Simulation summary

## La2GeSi2 (#12)
DFT (r2SCAN) results
principal component of the electric field gradient at the germanium site: -11.9 ×10²¹ V/m²
quadrupole asymmetry parameter for germanium: 0.38
absolute value of eQV_zz/h at the germanium nucleus: 56.3 MHz
maximum germanium nuclear quadrupole resonance (NQR) frequency: 9.27 MHz

## Cr2Ti5O13 (P-1)
r²SCAN+U shifted to the HSE06 gap results
RI (long-wavelength limit): 2.37
optical permittivity ε_opt: 5.62
real refractive index (589 nm): 2.48
long-wavelength birefringence: 0.147
Δn at 589 nm: 0.161
Abbe value: 15

## RbIrCdH6 (#149)
DFT (r2SCAN) results
11 component of the elastic stiffness tensor in Voigt notation: 80.7 GPa
12 component of the elastic stiffness tensor in Voigt notation: 43.1 GPa
13 component of the elastic stiffness tensor in Voigt notation: 12.7 GPa
33 component of the elastic stiffness tensor in Voigt notation: 41.4 GPa
44 component of the elastic stiffness tensor in Voigt notation: 2.9 GPa
15 component of the elastic stiffness tensor in Voigt notation: 1.8 GPa

## NbPdAs2 (#62)
DFT (r2SCAN) results
mean interband ε″ (800–2500 nm): 36

## Y2Pt3AuGa4 (#115)
DFT (r2SCAN) results
unscreened Drude plasma energy: 4.92 eV
smallest eigenvalue of the unscreened plasma frequency tensor: 2.91 eV
lowest plasmon energy: 14.61 eV
plasmonic FOM (−Re ε/Im ε) at 633 nm: 0.64
solar absorptance αs (opaque): 35 %
fraction of daylight transmitted by a 10-nm-thick film: 38 %

## YRhGe2 (R-3m)
DFT (r2SCAN) results
wavelength of the reflectance dip: 420 nm
dip reflectivity R_dip: 36 %

## Sc5TiIn2 (Amm2)
DFT (r2SCAN) results
intraband plasma frequency: 1.82 eV
√⟨v_F²⟩: 2.54 ×10⁵ m/s
figure of merit ρ0λ: 42.3 ×10⁻¹⁶ Ω m²
minimum plasma frequency: 1.76 eV
maximum plasma frequency: 1.86 eV
figure of merit ρλ along the optimal transport axis: 40.1 ×10⁻¹⁶ Ω m²

## GdScGe2O7 (#5)
DFT (r2SCAN) results
spontaneous magnetization: 0.56 T

## NbCo4Ir (#216)
DFT (r2SCAN) results
11 component of the elastic stiffness tensor in Voigt notation: 358 GPa
12 component of the elastic stiffness tensor in Voigt notation: 187 GPa
44 component of the elastic stiffness tensor in Voigt notation: 97.0 GPa

## Pd2PtAu9 (#123)
DFT (r2SCAN) results
intraband plasma frequency: 6.74 eV
√⟨v_F²⟩: 9.47 ×10⁵ m/s
figure of merit ρ0λ: 10.8 ×10⁻¹⁶ Ω m²
minimum plasma frequency: 6.63 eV
maximum plasma frequency: 6.96 eV
figure of merit ρλ along the optimal transport axis: 9.96 ×10⁻¹⁶ Ω m²

## Na4Ca2TiP4 (#9)
hybrid DFT (HSE06) results
calculated bandgap: 2.02 eV

## Zr4Co2In4Sn (P2/m)
DFT (r2SCAN) results
remark: metallic, and in good metals electrons carry most of the heat
K/G: 1.62
longitudinal wave velocity: 4.83 km s⁻¹
speed of sound (transverse waves): 2.81 km s⁻¹
Debye sound velocity vD: 3.12 km s⁻¹
Debye temperature: 340 K
κL,min: 0.78 W/m·K

## ScTi2P (#63)
DFT (r2SCAN) results
Im ε_inter at ħω = 0.5 eV: 37
Im ε_inter at ħω = 0.75 eV: 38
Im ε_inter at ħω = 1 eV: 36
Im ε_inter at ħω = 1.25 eV: 31
Im ε_inter at ħω = 1.5 eV: 24
Im ε_inter at ħω = 2 eV: 16

## Ni7Ge2Si (#139)
DFT (r2SCAN) results
electronic density of states at the Fermi level N(EF): 0.44 per eV per atom

## Sc8CP3S4 (#166)
DFT (r2SCAN) results
Im ε_inter at ħω = 0.5 eV: 7.1
Im ε_inter at ħω = 0.75 eV: 3.5
Im ε_inter at ħω = 1 eV: 2.8
Im ε_inter at ħω = 1.25 eV: 2.0
Im ε_inter at ħω = 1.5 eV: 1.8
Im ε_inter at ħω = 2 eV: 5.2

## C6H16CaN14O10 (#2)
r²SCAN+rVV10 results
carbon 2p occupation number per atom: 1.9
VBM-referenced center of mass of the occupied C 2p partial DOS: -5.93 eV
oxygen 2p occupation number per atom: 4.9
VBM-referenced center of mass of the occupied O 2p partial DOS: -3.93 eV
nitrogen 2p occupation number per atom: 3.3
VBM-referenced center of mass of the occupied N 2p partial DOS: -4.00 eV

## Na2BaOS (#63)
hybrid DFT (HSE06) results
calculated bandgap: 3.65 eV

## Rb2Na4P6O18·6H2O (#2)
r²SCAN shifted to the HSE06 gap results
real part of the refractive index at 589 nm with the electric field 45° off the b axis: 1.49
refractive index (589 nm, 33° from c): 1.51
refractive index for 589 nm light polarised at an angle of 41° to the a-axis: 1.52

## LaPtZnAl2 (P4/nmm)
DFT (r2SCAN) results
Im ε_inter at ħω = 0.5 eV: 49
Im ε_inter at ħω = 0.75 eV: 48
Im ε_inter at ħω = 1 eV: 40
Im ε_inter at ħω = 1.25 eV: 31
Im ε_inter at ħω = 1.5 eV: 26
Im ε_inter at ħω = 2 eV: 15

## LaCeCu2O2Se2 (#99)
DFT (r2SCAN) results
spontaneous magnetization: 0.081 T

## Ni5Pt7 (#65)
DFT (r2SCAN) results
Ni-3d N(EF) per eV per Ni atom: 1.17
Pt-5d N(EF) per eV per Pt atom: 0.71

## Tb5Ru19P12 (#189)
DFT (r2SCAN) results
11 component of the elastic stiffness tensor in Voigt notation: 345 GPa
12 component of the elastic stiffness tensor in Voigt notation: 196 GPa
13 component of the elastic stiffness tensor in Voigt notation: 155 GPa
33 component of the elastic stiffness tensor in Voigt notation: 322 GPa
44 component of the elastic stiffness tensor in Voigt notation: 124 GPa

## Zr3NbPd2 (#123)
DFT (r2SCAN) results
unscreened Drude plasma energy: 4.35 eV
smallest eigenvalue of the unscreened plasma frequency tensor: 3.58 eV
lowest plasmon energy: 11.54 eV
plasmonic FOM (−Re ε/Im ε) at 633 nm: 0.55
solar absorptance αs (opaque): 34 %
fraction of daylight transmitted by a 10-nm-thick film: 27 %

## CuAuSb2 (#38)
DFT (r2SCAN) results
L*: 82
CIE a*: -2
yellowness (b*): 7
colour coordinate C* (CIELAB): 7